First-principles data

At the DFT (r2SCAN) level, ScNb3Fe8 [P3m1] shows a bulk modulus of 149 GPa. According to DFT (r2SCAN), orthorhombic beryllium silicon nitride has a bulk modulus of 236 GPa.